intermetallic Ba5Mg4Ag4 (110) surface (I4/m) by r²SCAN => surface energy γ 0.42 J/m2
gallium chromium oxide GaCrO3 (C2/c), (310) slab by r2SCAN+U => surface energy γ 1.35 J/m2
intermetallic Sr2Pd3In (0001) surface (R-3m) by r²SCAN => surface energy γ 0.88 J/m2
intermetallic MnGa4 (211) surface (Im-3m) by r²SCAN => surface energy γ 1.23 J/m2
intermetallic Ag6Zn7 (10-14) surface (R-3m) by r²SCAN => surface energy γ 1.05 J/m2
Sb4Te3Se3 (010) surface (Cm) by r2SCAN+rVV10 (remark: perhaps lowered by a distortion) => surface energy γ 0.41 J/m2
calcium magnesium oxide Ca3MgO (Pm-3m), (100) slab by r²SCAN => surface energy γ 0.60 J/m2
scandium oxide Sc6O (P-31m), (11-20) slab by r²SCAN => surface energy γ 1.30 J/m2